## MoReB₄ (molybdenum rhenium boride) (P6̄m2, no. 187), (202̄1)-oriented surface
r2SCAN results
surface energy γ: 3.4 J m-2

## iron(III) niobate(010) surface (C2/m, no. 12)
r2SCAN+U results
surface energy γ: 0.9 J m-2

## diphosphorus trisulfide(010) surface (P2₁/c, no. 14)
r2SCAN+rVV10 results
surface energy γ: 0.1 J m-2

## Mg₃Nb₂O₈ (magnesium niobium oxide) (C2/m, no. 12), (010)-oriented surface
r2SCAN results
remark: may be polar
surface energy γ: 2.3 J m-2

## FeCo6Cu (Fm-3m), (111) surface
r2SCAN results
surface energy γ: 2.2 J m-2

## CsCdBr₂Cl(210) surface (P4/mmm, no. 123)
r2SCAN results
surface energy γ: 0.2 J m-2

## Zr₈O₁₅ (zirconium oxide) (P1, no. 1), (100)-oriented surface
r2SCAN results
surface energy γ: 1.2 J m-2

## MgCrIrS₄ (magnesium chromium iridium sulfide) (Imma, no. 74), (110)-oriented surface
r2SCAN results
surface energy γ: 0.9 J m-2

## FeNiSb₆ (iron nickel antimonide) (Pn3̄, no. 201), (301)-oriented surface, without spin polarization
r2SCAN results
surface energy γ: 0.9 J m-2

## K₂NaTeSe₂Cl(001) surface (Amm2, no. 38)
r2SCAN+rVV10 results
remark: may be polar
surface energy γ: 0.4 J m-2

## GdAgTi₂O₆ (gadolinium silver titanium oxide) (Pmn2₁, no. 31), (211)-oriented surface
r2SCAN results
surface energy γ: 1.2 J m-2

## Li₄Au₂Te₃ (lithium gold telluride) (P3̄m1, no. 164), (011̄4)-oriented surface
r2SCAN+D4 results
remark: perhaps lowered by a distortion
surface energy γ: 0.3 J m-2

## Mg₂CdTe₃ (magnesium cadmium telluride) (Imm2, no. 44), (001)-oriented surface
r2SCAN+rVV10 results
surface energy γ: 0.6 J m-2

## K₃LiCuSiAs₃(110) surface (P2₁/m, no. 11)
r2SCAN+rVV10 results
surface energy γ: 0.5 J m-2

## NaSbSe2 (C2/c), (221) surface
r2SCAN results
surface energy γ: 0.2 J m-2

## magnesium antimonide(001) surface (C2/m, no. 12)
r2SCAN results
surface energy γ: 0.3 J m-2

## PdPb (P63/mmc), (10-10) surface
r2SCAN results
surface energy γ: 0.8 J m-2

## TiSn₅O₁₂ (titanium tin oxide) (P4̄2₁m, no. 113), (110)-oriented surface
r2SCAN results
surface energy γ: 1.2 J m-2

## Nb₃W intermetallic (Pmma, no. 51), (112)-oriented surface
r2SCAN results
surface energy γ: 2.5 J m-2

## molybdenum trioxide(112̄0) surface (P6₃/m, no. 176)
r2SCAN results
surface energy γ: 0.3 J m-2

## Cs₂PbMgTe₄ (cesium lead magnesium telluride) (Fddd, no. 70), (011)-oriented surface
r2SCAN+rVV10 results
surface energy γ: 0.2 J m-2

## LuBO3 (P63/m), (10-12) surface
r2SCAN results
surface energy γ: 1.0 J m-2

## RbInAs4 (C2), (001) surface
r2SCAN+rVV10 results
remark: may be polar
surface energy γ: 0.6 J m-2

## C40 NbSi2 (P6222), (21-31) surface
r2SCAN results
surface energy γ: 2.2 J m-2